* Rb2Li2TeSe [Imma]: WC (remark: doubtful: it includes the strain energy of another functional's geometry) ΔH_mix relative to RbLiTe (P4/nmm) and RbLiSe (P4/nmm) 10.64 meV per atom